bare Cu(111), surface Cu atom (bonded to 9 Cu, and to C of the adsorbate; level with the adsorbate-free surface's top heavy atom; one of 3 alike) beside intact adsorbed CN, coverage 1.14 per nm² / r2SCAN on r2SCAN+rVV10 geometries / net Bader charge of the copper atom in the ground state 0.14 e / QTAIM charge of Cu in the presence of the core hole, including the hole's charge 0.62 e / range of initial-state Cu 2p3/2 core-level shifts among like atoms (max − min) 0.14 eV